DFT results

With optB88-vdW//rev-vdW-DF2, we obtain for single-atom H adsorbate on the W(110) facet (remark: the same calculation in rev-vdW-DF2 missed its lab check) a ΔE$_{form}$, H$_2$(g) reference of -0.68 eV.

Calculations on tetragonal Hf$_3$Sb (I$\bar{4}$, tetragonal) (structure optimized with r2SCAN) with LAK + Boltzmann transport with a constant mean free path (remark: the same calculation in r2SCAN missed its lab check; so anisotropic that a polycrystal's value can lie far from the mean) yield an ordinary low-field Hall coefficient R$_H$ for B ∥ a at 295 K (negative for electrons) of -8.38 ×10⁻¹⁰ m³/C, a normal Hall coefficient at 295 K in a weak magnetic field parallel to c (negative for n-type conduction) of -7.19 ×10⁻¹⁰ m³/C and a low-field ordinary Hall constant at 295 K, averaged over field directions (positive if hole-like) of -7.98 ×10⁻¹⁰ m³/C.

With PBEsol, we obtain for randomly placed Si atoms on Ru sites in hexagonal Ru (ruthenium) (P6$_3$/mmc, hexagonal) (3.1 for every 100 atomic sites of the perfect crystal) a root-mean-square displacement of atoms from their ideal lattice positions of 0.02 Å and a largest principal strain against the perfect crystal at equal volume (in any cell, uncertain by up to 2 points) of 0.2 %.

With r2SCAN ΔSCF on r2SCAN+rVV10 geometries, we obtain for an F atom (in F4HMoO; bonded to Mo) of the adsorbed product of the step O-MoF5* + H2O → O-MoF4(OH)* + HF (earlier: MoF6 binds at O-H and loses F as HF) on hydroxylated α-Al2O3(0001), with 15.3 bridging OH per nm² (coverage 0.73 per nm²) (remark: not checked against measurements; the product may have lower forms; less sure, as electrons probably drifted into a level that the hole pulls down) a ΔE$_B$(F 1s) relative to Mo-bonded F in MoF$_6$ gas of -4.37 eV and a F 1s BE shift due to final-state effects, referenced to F bound to Mo in MoF$_6$ vapor of -1.06 eV.

With optB88-vdW//rev-vdW-DF2, we obtain for the reaction SiCl* + H* → HCl* + Si* on Si-terminated NiSi$_2$(111) (remark: not checked against measurements) a ΔE$_r$ (each adsorbed species calculated separately) of 0.84 eV.

With ωB97M-V//r2SCAN+rVV10, we obtain for ZrCp(NMe2)3 adsorbed on bare AlN(10-10) (intact molecule, surface coverage 0.59 nm^-2) (remark: not checked against measurements; partly dissociated, with a bond stretched by over 18%; at best metastable, as a reacted form is lower in r2SCAN+rVV10) an adsorption energy, defined as E(adsorbate/surface) − E(surface) − E(free adsorbate) of -4.76 eV.

With CCSD(T)//ωB97X-D3(BJ), we obtain for the gas-phase dissociative ionization e⁻ + InHI → InI + H⁺ + 2 e⁻ (remark: not checked against measurements) a thermochemical onset at 0 K of 14.42 eV.

With PBE0-D3(BJ), we obtain for gaseous Cr(CO)4 a dipole moment of 3.90 D, a HOMO level of -6.76 eV, a calculated frontier orbital energy gap of 3.80 eV, a ZPE correction to the electronic energy of 89.7 kJ mol⁻¹, a standard-state entropy at 298 K of 392 J/(mol K) and a harmonic wavenumber of the most intense infrared absorption of 2062 cm⁻¹.

Calculations on H⁻ formation from gaseous CF$_3$CH$_2$OH by electron-induced ion-pair dissociation, leaving CF$_3$CHOH⁺ (parent molecule: 2,2,2-trifluoroethanol) with CCSD(T)//ωB97X-D3(BJ) (remark: not checked against measurements) yield a thermochemical onset at 0 K of 11.57 eV.

Calculations on fluorite CoSi2(110) with 8.3 O atoms per nm², deposited at random and annealed (2-sample average, 120 Å² lateral cell) with LAK + Boltzmann transport (remark: the same calculation in r2SCAN missed its lab check on pure metals; the bare face reconstructs in this cell) yield a drift-momentum loss fraction 1 − p on electron scattering (specular = 0) of 0.826, a resistivity increase due to surface scattering times film thickness, per surface, for thick films, averaged over the direction of current flow of 14.52 μΩ cm nm, a thickness-normalized surface resistivity contribution, Δρ·t per surface, thick film, [1$\bar{1}$0] current direction of 16.05 μΩ cm nm and a thickness-normalized surface resistivity contribution, Δρ·t per surface, thick film, [001] current direction of 12.98 μΩ cm nm.

Calculations on the gas-phase reaction SiMe2(NH2)2 → SiMe(NH2)2 + Me with CCSD(T)//PBE0-D3(BJ) yield a bond dissociation enthalpy at 298 K of 387.2 kJ mol⁻¹.

With rev-vdW-DF2, we obtain for Ni(CO)$_4$* → Ni(CO)$_3$* + CO* on the Ni/Si-terminated NiSi(010) surface (b < a < c) (remark: this method missed its lab check; it probably has a faster way to split) an intrinsic activation energy of the surface step, from the adsorbed reactant of 0.24 eV and a transition-state energy referenced to the vapor-phase reactant of -1.33 eV.

With r2SCAN+rVV10, we obtain for polar orthorhombic (Pca21) HfO$_2$ with Mg on 3.12% of the cation sites and compensating vacancies on 1.56% of the O sites (coherent with the (111) plane of the polar phase at -3% biaxial strain, in its own most stable orientation, one SQS supercell (Hf$_{31}$MgO$_{63}$)) (remark: not checked against measurements) a smallest pseudocubic lattice constant of 4.971 Å, an intermediate pseudocubic lattice parameter of 5.007 Å and a largest of the three pseudocubic cell lengths of 5.156 Å.

Calculations on an ordered monolayer of the amine C8H19N (R-NH2 → RNH2*, R = octyl) on bare m-HfO$_2$(001) surface (molecular coverage 2.53 nm⁻², 2 per periodic cell) with rev-vdW-DF2 (remark: this kind of calculation missed its lab check; includes a rearrangement of the surface) yield a monolayer thickness d between the uppermost atoms of the uncoated substrate and of the molecules, neglecting H of 5.8 Å.

With a collision-limit estimate on r2SCAN-D4//PBE0-D3(BJ), we obtain for the gas-phase reaction ZnCpCl → ZnCl + Cp (remark: not checked against measurements) an upper bound on log10(k∞/s⁻¹) at 200 °C of -9.9, an upper bound on log10(k∞/s⁻¹) at 300 °C of -4.8 and an upper bound on log10(k∞/s⁻¹) at 400 °C of -1.2.

With rev-vdW-DF2, we obtain for H2O adsorbed on bare TiN(111), ending in Ti (coverage 1.08 per nm², intact) (remark: the same calculation in r2SCAN+rVV10 missed its lab check; at best metastable, as a reacted form is lower in r2SCAN+rVV10) an adsorption energy, defined as E(adsorbate/surface) − E(surface) − E(free adsorbate) of -0.80 eV.